{"compound": "a single Mn adatom on bare TaC(100)", "method": "r²SCAN+rVV10", "adatom–C bond length (shortest) at the most stable site [Å]": 2.02, "height above the topmost atom of the clean surface at the most stable adsorption site [Å]": 1.96, "Bader charge at the preferred adsorption site [e]": 0.29, "abs(μ_spin) on the adatom (Hirshfeld, lowest site) [μB]": 4.70}